Simulation summary

We ran HSE06 on r2SCAN+rVV10 geometries on a t-ZrO$_2$ (001) slab in vacuum (P42/nmc, 6 cation layers) (O exchanged for NH on both surfaces at 1 per 26 Å² each, indexed to lattice parameters 3.6, 3.6 and 5.2 Å) (remark: not checked against measurements; the bare film is only metastable) and found that its energy change from the bare film (per O replaced by NH, taking up NH3 and giving off H2O, negative if favorable) is 1.049 eV.
We ran r2SCAN on r2SCAN+rVV10 geometries on a free-standing (001) film of 6 cation layers cut from antipolar orthorhombic (Pbca) Hf0.5Zr0.5O2 (indexed on a 10.0 × 5.2 × 5.1 Å cell, Hf and Zr in alternate planes, with 2 H2O taken up on each face per 53 Å² cell) (remark: the same calculation in r2SCAN+rVV10 missed its lab check; the bare film is only metastable) and found that its energy change from the bare film (per H2O taken up, negative if favorable) is -2.304 eV.